Computed values

Nb2CAs MAX phase (P63/mmc)
functional: r²SCAN
density: 7.88 g/cm³
cohesive energy: 6.59 eV/atom
states at Fermi level: 0.33 per eV per atom
observed: density = 8.025 g/cm³ (theoretical density from lattice parameters)

BaEuSi4 (I-4m2)
functional: r²SCAN
density: 4.77 g/cm³
cohesive energy: 4.26 eV/atom
states at Fermi level: 0.368 per eV per atom

Tm6FeBi2 (P-62m)
functional: r²SCAN
density: 10.30 g/cm³
energy above competing phases: -20 meV/atom
states at Fermi level: 0.61 per eV per atom

Hf2VAl3 (P63/mmc)
functional: r²SCAN
density: 7.78 g/cm³
cohesive energy: 5.15 eV/atom
states at Fermi level: 0.25 per eV per atom

Sr3BiN (Pm-3m)
functional: r2SCAN+rVV10
density: 5.74 g/cm³
energy above competing phases: -177 meV/atom
cohesive energy: 3.75 eV/atom

PbLuAuSe3 (Cmcm)
functional: rev-vdW-DF2
density: 8.45 g/cm³
energy above competing phases: 54 meV/atom

rubidium metazirconate (C2/m)
functional: r2SCAN+rVV10
density: 5.12 g/cm³
energy above competing phases: 74 meV/atom
cohesive energy: 5.34 eV/atom

FeMoO4·H2O (C2/c)
functional: r2SCAN+U
density: 3.50 g/cm³

Rb2PdS6 (C2/m)
functional: r2SCAN+rVV10
density: 3.44 g/cm³
energy above competing phases: 42 meV/atom
cohesive energy: 3.37 eV/atom

K2NiCl6 (P63mc)
functional: r2SCAN+rVV10
density: 2.74 g/cm³
energy above competing phases: 21 meV/atom
cohesive energy: 3.08 eV/atom

NaBaPdH3 (P63/mmc)
functional: r²SCAN
density: 4.64 g/cm³
energy above competing phases: -8 meV/atom
cohesive energy: 2.88 eV/atom

Ca2Pt3O8 (C2/m)
functional: r2SCAN+U+rVV10
density: 7.83 g/cm³

TmCu2Ge2 (I4/mmm)
functional: r²SCAN
density: 8.99 g/cm³
energy above competing phases: -13 meV/atom
states at Fermi level: 0.20 per eV per atom

RbNbBr3 (P63/mmc)
functional: r2SCAN+rVV10
density: 4.65 g/cm³
energy above competing phases: 83 meV/atom
cohesive energy: 3.75 eV/atom

As5N2S8Br5 (P1)
functional: r2SCAN+rVV10
density: 3.22 g/cm³
cohesive energy: 2.88 eV/atom

ThRu2Si2 (I4/mmm)
functional: GGA-PBE
density: 9.36 g/cm³
energy above competing phases: -141 meV/atom
cohesive energy: 6.72 eV/atom
states at Fermi level: 0.51 per eV per atom

Ca3As4 (Fdd2)
functional: r²SCAN
density: 4.02 g/cm³
energy above competing phases: 7 meV/atom
cohesive energy: 3.64 eV/atom

CsICl2 (Pa-3)
functional: r2SCAN+rVV10
density: 3.63 g/cm³
energy above competing phases: 23 meV/atom
cohesive energy: 2.58 eV/atom
observed: CsICl2 (R-3m): density = 3.86 g/cm³

Sr2NiTaO6 (I4/m)
functional: r²SCAN
density: 7.07 g/cm³
cohesive energy: 6.07 eV/atom

Cs3Sc3Mo2S10 (C2/m)
functional: r2SCAN+rVV10
density: 3.81 g/cm³
energy above competing phases: 116 meV/atom
cohesive energy: 4.77 eV/atom
states at Fermi level: 0.20 per eV per atom

nickel diselenide (P-3m1)
functional: r2SCAN+rVV10
density: 6.64 g/cm³
energy above competing phases: 5 meV/atom
cohesive energy: 3.78 eV/atom
states at Fermi level: 0.43 per eV per atom
observed: NiSe2 (Pa-3): density = 6.7948 g/cm³ (300 K)

CrSbO4 (Cmmm)
functional: r²SCAN
density: 6.11 g/cm³
energy above competing phases: 10 meV/atom
cohesive energy: 4.84 eV/atom

LuPt2In (Fm-3m)
functional: GGA-PBE
density: 14.78 g/cm³
energy above competing phases: 26 meV/atom
cohesive energy: 5.29 eV/atom
states at Fermi level: 0.43 per eV per atom

MgPb5 (Cmcm)
functional: r²SCAN
density: 7.58 g/cm³
energy above competing phases: 188 meV/atom
cohesive energy: 2.49 eV/atom
states at Fermi level: 0.30 per eV per atom